Computed values

According to DFT-LDA, AlFe2Mn in P4/mmm, no. 123 has a MCA energy density (+ easy axis, − easy plane) of -0.312 MJ/m³, an orbital magnetic moment of the most magnetic element of 0.015 μB and a Hill-averaged Poisson ratio of 0.368.
According to DFT (PBEsol), CrGaNi2 in P4/mmm, no. 123 has a MCA energy density (+ easy axis, − easy plane) of -0.561 MJ/m³, an orbital magnetic moment of the most magnetic element of -0.001 μB, a Hill-averaged Poisson ratio of 0.317, a longitudinal wave speed cL in a polycrystal of 5.720 km/s, a polycrystalline shear wave velocity of 2.958 km/s and a Debye temperature from elastic constants of 433.1 K.
At the DFT (PBEsol) level, Co2FeGe in P4/mmm, no. 123 shows a MCA energy density (+ easy axis, − easy plane) of -0.706 MJ/m³, an orbital magnetic moment of the most magnetic element of 0.068 μB, a Hill-averaged Poisson ratio of 0.338, a longitudinal wave speed cL in a polycrystal of 5.851 km/s, a polycrystalline shear wave velocity of 2.892 km/s and a Debye temperature from elastic constants of 430.6 K.
According to DFT (PBEsol), FeInRh2 in Pm-3m, no. 221 has a MCA energy density (+ easy axis, − easy plane) of 0.000 MJ/m³, an orbital magnetic moment of the most magnetic element of 0.070 μB, an energy relative to the Fm-3m ordering of -8.686 meV per atom and a Hill-averaged Poisson ratio of 0.386.